DFT results

Task: estimate the r2SCAN meta-GGA result for a Sr dopant on a Ca site in Sn2Ca6NS (space group No. 225) (1 in 18).
Answer: ΔE_sub 0.2 eV

Task: estimate the MACE-MPA-0 (machine-learned potential) result for Bi4SnCd3Cu4 (space group No. 215).
Answer: bulk modulus B 53 GPa

Task: estimate the PET-OMAD-S (machine-learned potential) result for Si substituting for Ge in CoNiGe4 (space group Fmmm) (1 in 16).
Answer: ΔE_sub -0.3 eV

Q: What does r²SCAN0 give for neutral He in an interstitial position in Fr2Se3 (space group No. 9) (30-atom cell)?
A: The computed max. energy gap near EF is 2.563 eV and the computed occupied-unoccupied gap is 2.563 eV.

Q: What does r²SCAN+SOC give for an In dopant on a Zn site (site 2 of 2) in Zn4Pd5Zr (space group No. 123) (1 in 16) (remark: doubtful: it includes the strain energy of another functional's geometry)?
A: The ΔE_sub is 0.4 eV.

Q: What does PET-MAD-S 1.6 (machine-learned potential) give for Ba4SiGe (space group No. 166)?
A: The average volume per atom is 42 A^3/atom.

Task: estimate the r²SCAN+D3(BJ)-ATM result for the (0 0 1) facet of TiV2O5 (space group No. 63) (14.6 Å film) (remark: doubtful: the result may have an error that comes from the set-up or the analysis).
Answer: maximum atom-resolved spin moment 1.602 Bohr magnetons

Q: What does DFT (PBEsol) give for the (001) surface of WPt12 (space group Im-3) (11.1 Å film)?
A: The surface energy γ is 2.1 J m⁻².

Task: estimate the r2SCAN meta-GGA result for the (001) surface of InSn2 (space group I4/mmm) (7.4 Å film).
Answer: electron work function 4.1 eV

Task: estimate the MS1 result for SrCaMg2Ag4 (space group Pmm2).
Answer: near-Fermi-level density of states (DOS, window half-width ≈ 0.4 eV) 0.449 states/eV per atom

Task: estimate the AM05 result for a neutral Sc interstitial in Sc5CSe4 (space group No. 87) (30-atom cell).
Answer: near-Fermi-level density of states (DOS, window half-width ≈ 0.4 eV) 0.484 states/eV per atom

Q: What does DD-RSH-CAM give for a neutral Na vacancy defect (site 1 of 2) in RhLiNa2Cl6 (space group No. 146) (30-atom cell) (remark: doubtful)?
A: The computed max. energy gap near EF is 3.380 eV.

Q: What does DFT (PBEsol) give for neutral antisite Cu on the La sublattice in Cu3PdLa2Ge4 (space group No. 115) (30-atom cell, from the pure elements)?
A: The formation energy is 4.7 eV.

Task: estimate the r2SCAN meta-GGA result for Sn2Ni4LuLa3 (space group No. 38).
Answer: average volume per atom 22 A^3/atom

Task: estimate the PET-MAD-S 1.6 (machine-learned potential) result for V2Ga (space group Fmmm).
Answer: average volume per atom 14 A^3/atom

Q: What does optB86b-vdW give for a Bi dopant on a Sn site (6-fold site) in Sn6V6Y (space group No. 191) (1 in 18) (remark: doubtful: it includes the strain energy of another functional's geometry)?
A: The ΔE_sub is 0.8 eV.

Task: estimate the MEAM (force field) result for the (10-10) facet of PdCo5 (space group No. 164) (8.8 Å film).
Answer: surface energy γ 2.1 J m⁻²

Q: What does r2SCAN meta-GGA give for a S dopant on a N site (site 7 of 7) in V3Zr4N7 (space group No. 160) (14.3% S) (remark: doubtful: the cells may be in different spin or electronic states, so their differences needn't come from the stated change)?
A: The a is 3.198 Å and the relative change in mean atomic volume is 9.586 %.

Q: What does HSE06 hybrid DFT give for a neutral O vacancy defect in TaTiSr2O6 (space group No. 225) (30-atom cell)?
A: The near-Fermi-level density of states (DOS, window half-width ≈ 0.4 eV) is 0.239 states/eV per atom.

Q: What does DFT (PBEsol) give for GaNi3Pt4 (space group No. 12)?
A: The a is 5.436 Å, the lattice parameter b is 5.436 Å and the c is 7.638 Å.

Task: estimate the MACE-MPA-0 (machine-learned potential) result for SnPbS2 (space group No. 14) (remark: doubtful: it includes the strain energy of another functional's geometry).
Answer: formation enthalpy -0.5 eV/atom

Q: What does r2SCAN meta-GGA give for a (100) slab of SnRu2Mg2 (about 10 Å thick (on the ordered crystal's own axes)) (remark: doubtful: the cells may be in different spin or electronic states, so their differences needn't come from the stated change)?
A: The near-Fermi-level density of states (DOS, window half-width ≈ 0.2 eV) is 0.838 states/eV per atom.

Q: What does HISS+SOC give for the (0 0 1) facet of Rb4CsI5 (space group No. 71) (13.0 Å film)?
A: The valence band maximum below the vacuum level is 5.9 eV.

Task: estimate the HSE06 hybrid DFT result for the (0001) facet of Sc2Te3 (space group No. 167) (9.9 Å film).
Answer: average nearest-neighbour interatomic distance 2.882 Å, slab thickness between the outermost nuclei 6.736 Å and shortest interatomic distance d_min 2.833 Å